Sr3MoS6 (C2/m, #12) by DFT-PBEsol => formation energy from the elements -1.28 eV/atom